monoclinic HfO2(010) between TiN(001) electrodes, H on O's site (1.8 Å into the monoclinic HfO2(010) from the electrode's outer plane; nearest its centre are H at 0.0 Å, Ti at 1.9 Å and Hf at 1.9 Å) in a stack by PBEsol on r²SCAN geometries (remark: atoms' shifts narrowly missed their lab check; one small model of the interface; the stack has a lower, rebuilt form) -> defect-induced initial-state Ti 2p core-level shift for one atom 1.9 Å from the defect center -0.39 eV, defect-induced initial-state Hf 4f core-level shift for one atom 1.9 Å from the defect center 0.68 eV, defect-induced initial-state Hf 4f core-level shift for one atom 2.0 Å from the defect center 0.51 eV, defect-induced initial-state O 1s core-level shift for one atom 2.3 Å from the defect center 1.08 eV, initial-state O 1s core-level shift (CLS) in binding energy due to the defect for a single atom at 2.5 Å from its centre (lower in value of 2 inequivalent sites there) 0.07 eV, defect-induced O 1s core-level binding energy shift (initial-state approximation, single atom at 2.5 Å from the defect centre, higher-valued of 2 groups there) 0.27 eV
TiN(111)/o-Hf0.5Zr0.5O2/TiN(111) heterostructure with extra O at an areal density of 5.6 nm⁻², interstitial C (1.4 Å outside the electrode's outer plane that the polarization points towards; nearest its centre are C at 0.0 Å, Ti at 2.1 Å and Hf at 2.1 Å) in a stack by PBEsol on r²SCAN geometries (remark: atoms' shifts narrowly missed their lab check; one small model of the interface; the oxide has a head-to-head domain wall; includes a wider rearrangement of the stack) -> defect-induced initial-state Ti 2p core-level shift for one atom 2.1 Å from the defect center -0.28 eV, defect-induced initial-state Hf 4f core-level shift for one atom 2.1 Å from the defect center -0.82 eV, defect-induced ΔE_B(Ti 2p) (initial state, averaged over 2 atoms 2.2 Å from the defect center) -0.04 eV, defect-induced initial-state Hf 4f core-level shift for one atom 2.2 Å from the defect center -0.34 eV, initial-state O 1s core-level shift (CLS) in binding energy due to the defect for a single atom at 2.9 Å from its centre (lower in value of 2 inequivalent sites there) -0.33 eV, defect-induced O 1s core-level binding energy shift (initial-state approximation, single atom at 2.9 Å from the defect centre, higher-valued of 2 groups there) -0.08 eV